Simulation summary

formula & space group & system & functional & remark & result \\
\hline
VPt2Al4 & R-3m & - & DFT-HSE06 & not the ground state & density of states within about 0.4 eV of the Fermi level 0.303 states/eV per atom; largest spin moment on one atom 2.498 μB \\
AuBi2F8 & C2/m & - & DFT-r2SCAN & - & density of states within about 0.4 eV of the Fermi level 0.081 states/eV per atom \\
Al2ScB5N8 & P3m1, #156 & - & r2SCAN+D3(BJ) & - & density of states within about 0.4 eV of the Fermi level 0.086 states/eV per atom \\
Fe7Zr4Ge6 & Im-3m, #229 & +4.5% (001) biaxial strain & SOGGA11 & doubtful & density of states within about 0.4 eV of the Fermi level 0.921 states/eV per atom; spin polarisation near the Fermi level -21.32 %; largest spin moment on one atom 1.532 μB \\
In2Ir & Fddd, #70 & uniaxial strain ε = -2.25% along [100] & DFT-r2SCAN & - & density of states within about 0.4 eV of the Fermi level 0.484 states/eV per atom; energy relative to the unstrained cell 4.346 meV/atom; uniaxial stress, positive in tension -3.016 GPa \\
Zr4Ta2SiC4 & C2/m & at 2 GPa & DFT-PBEsol & - & density of states within about 0.4 eV of the Fermi level 0.331 states/eV per atom \\
ordered NbS0.5Se0.5Te & P3m1, #156 & P3m1 configuration, 8% heteroatomic pairs & rev-vdW-DF2 & - & density of states within about 0.4 eV of the Fermi level 0.729 states/eV per atom \\
ordered WVS0.5Te3.5 & P3m1, #156 & +1% (0001) biaxial strain & rev-vdW-DF2 & - & density of states within about 0.4 eV of the Fermi level 0.386 states/eV per atom; spin polarisation near the Fermi level -9.03 %; largest spin moment on one atom 0.862 μB; energy relative to the unstrained cell 1.995 meV/atom; mean in-plane stress, positive in tension 1.411 GPa \\